DFT results

hydroxylated wurtzite ZnO(0001), with 5.6 bridging OH per nm², C atom (bonded to 3 H and C) of intact adsorbed EtSH, coverage 0.92 per nm²; r²SCAN+rVV10 (remark: the slab has an unscreened polarization field; at best metastable, as a reacted form is lower; a bond of the surface opens); bond distance R(C–H): 1.09 Å; C–C bond length: 1.51 Å; Δz above the uppermost heavy atom of the adsorbate-free surface: 1.9 Å
I-covered Si(100) at 13.5 I atoms/nm², starting from the clean p(2×2) buckled-dimer surface, removal of one surface atom as SiI3(g), 1.18 nm² cell; r²SCAN+rVV10 (remark: not checked against measurements; a rebuilt layer, which a real surface needn't reach; an upper bound); energy of removal at the most favourable site found, using surface ligands where any are needed: 1.21 eV
amorphous In-Zn oxide (In:Zn = 1:1), In atom (bonded to 5 O at 2.05 to 2.44 Å), defect-free, quenched sample 7; DFT (r2SCAN) (remark: such values missed their lab check, which had only other elements; a learned potential made the glass); ¹¹⁵In NMR quadrupolar coupling parameter C_Q: 196 MHz; ηQ: 0.79
O vacancy near the SiO2/4H-SiC interface on the polar basal-plane faces, 5.0 Å into the amorphous SiO2 from interface 1, the Si face, (0001), of 4H-SiC against SiO2; HISS (remark: one site in one model; the same calculation in HSE06 missed its lab check); ε(+2/0) − E_VBM, 4H-SiC: 0.39 eV
interstitially incorporated Sr in amorphous Si2N2O, Fermi level at mid-gap; PBEsol on r²SCAN geometries (remark: not checked against measurements; a learned potential made the glass; no lower charge was tried; the guest binds to a flaw of the glass in some cells); q of the most stable charge state: 0.00 e
breaking of the germanium–silicon bond of Ge(SiH3)2(OH)-SiH3, a cluster mimicking SiGe, by the F⁻ anion with the NH4⁺ cation in water, 3 further explicit waters, etchant at 1 mol/L, its parts already together, direct path with no adduct; r²SCAN-D4/SMD//B3LYP-D4 (remark: this method missed its lab check; no saddle was found, so a constrained structure stands in for it); relative Gibbs free energy of TS1 (Ge-F bond making, Ge-Si bond breaking, 25 °C, separated reactants = 0): 147.0 kJ/mol
4H-silicon carbide (P6_3mc), silicon-on-carbon antisite defect paired with a vanadium-for-silicon substitution, 4H polytype, charge +3, Cs symmetry, local vibrational mode: the 4th highest of 4, mostly of atoms other than the defect's Si, in a phonon gap; DFT (r2SCAN) (remark: its lab check passed, but had no case like this); ω_harm: 675 cm⁻¹
short-circuited Rh(001)/PbZr0.5Ti0.5O3(001)/Rh(001) capacitor with a tetragonal P4mm film, 16 cation planes thick, ending in (Zr,Ti)O2 below and PbO above, ordered alloy, fcc Rh strained to fit the film, single domain, polarized toward the top interface, at the interface that the polarization points toward; r²SCAN+rVV10 (remark: not checked against measurements; the electrode is strained by up to 6.0%); distance between the film's outermost cation plane and the first electrode plane: 2.33 Å; out-of-plane buckling of the electrode's atomic layer adjacent to the film: 0.89 Å; Bader charge summed over the near half of the electrode, per interface area: -1.18 e/nm²; mean Bader charge q_Bader of the film's outermost O: -1.16 e; signed distance from the film's outermost cation plane to its outermost oxygen atom (outward positive): -0.37 Å
NH3-assisted Si(NH2)F2-NHSiH3 + H2O reaction (aqueous Si–N cleavage, silicon nitride cluster model), 3 further explicit waters, etchant at 1 mol/L, associative path; r²SCAN-D4/SMD//B3LYP-D4 (remark: this method missed its lab check); Gibbs free energy of the reactant complex relative to the separated reactants at 25 °C: 24.6 kJ/mol; Gibbs energy of activation for TS1 measured from the separated reactants (Si-O formation and H transfer, 25 °C): 40.1 kJ/mol; Gibbs energy change from the separated reactants to the first intermediate (adduct) at 25 °C: -14.3 kJ/mol; G(TS2) − G(separated reactants) for H transfer at 25 °C: -17.6 kJ/mol; Gibbs free energy change from the separated reactants to the second intermediate, an adduct, at 25 °C: -34.7 kJ/mol; G(TS3, Si-O forming) − G(separated reactants) at 25 °C: 7.4 kJ/mol
wurtzite gallium nitride, nearest-neighbor Al(Ga)–Fe(Ga) pair, charge 0, spin 5/2, about C1 symmetry, nucleus: Ga with 4 N at 1.95 Å, 3.2 Å from the atom with the most spin; hybrid DFT (HSE06) (remark: the isotropic part lacks core polarization); ⁶⁹Ga isotropic hyperfine coupling: 6.38 MHz; Ga-69 dipolar hyperfine constant A_dip (A∥ = A_iso + 2A_dip): 0.94 MHz
wurtzite AlN (P63mc), Ca on Al's site next to interstitial H, charge -1, spin 1/2, about Cs symmetry, nucleus: H with 3 Al at 2.00 to 2.10 Å, 4 N at 2.13 to 2.29 Å and 1 Ca at 2.27 Å, part of the defect and with the most spin; hybrid DFT (HSE06) (remark: this charge is never the stable one); isotropic ¹H HFCC a_iso: 1066 MHz; ¹H anisotropic hyperfine constant b (A∥ = a + 2b): 2.42 MHz; spin-up minus spin-down electron count in the atom's Voronoi cell: 0.507 electrons; s-orbital spin population in the atom's PAW sphere: 0.279 electrons; net p-electron spin within the atom's projector augmented-wave sphere: 0.001 electrons
bixbyite indium oxide (Ia-3), vanadium-for-indium substitution, charge 0, spin 1, on the In site with 6 O at a mean 2.19 Å, about C2 symmetry, nucleus: In with 6 O at 2.12 to 2.25 Å, 3.82 Å from the atom with the most spin, mean of 2 alike; hybrid DFT (HSE06); quadrupolar coupling constant CQ of ¹¹⁵In: -109 MHz; quadrupolar asymmetry parameter ηQ: 0.79; spin-up minus spin-down electron count in the atom's Voronoi cell: 0.000 electrons
C54 TiSi2(001)/TiN(111) (N-terminated) coincidence interface with P at a substitutional Si site, substituting for Si 2.5 Å from the interface plane, one solute atom per 1.38 nm², matched at 7:19 surface cells, rotated by 4.2°, TiN strained by -3.1% and -3.6%, with a the shortest axis and c the longest; DFT (r2SCAN) (remark: not checked against measurements; an idealized interface, with no sites tried inside the TiN; may depend strongly on the coverage); impurity segregation energy with respect to a substitutional lattice site in bulk TiSi2 (negative if bound): -0.08 eV
β-gallium oxide (C2/m), nearest-neighbor Be(Ga)–Si(Ga) pair, in its lowest form at each charge; DD-r²SCAN (remark: not checked against measurements); relaxation volume in charge state +1 with the Fermi level at the valence band maximum: -10.2 Å3; relaxation volume ΔV_rel of the +1 charge state, Fermi energy at the conduction band edge: -3.1 Å3
(0001)-oriented β-Si3N4 with 6.0 NH2 and 6.0 NH surface species per nm², band of the rock of NH2 bonded to Hf and Si (mixed with the twist of NH2 bonded to Hf and Si; one mode per cell) at the reacting site after the step N-H* + HfI4 → N-HfI3* + HI, 1.5 nm² cell; DFT-PBEsol (remark: not checked against measurements; the product may have lower forms; less sure, as it couples to atoms that were held; rough, from few k-points); absolute IR intensity A per cell (E ∥ surface, both directions summed): 29 km/mol
pristine (-111) facet of m-HfO2, Cl atom (bonded to 2 Hf of the surface) of reacted SiMeCl3 (split into CH3Cl2Si (on Hf and O) and Cl (on Hf)), coverage 0.76 per nm²; HSE06 ΔSCF on r²SCAN+rVV10 geometries (remark: its lab check passed, but had no case like this; other products may be lower); EB(Cl 2p3/2) (adsorbate-free surface E_vac = 0, calibrated to one experimental line): 203.58 eV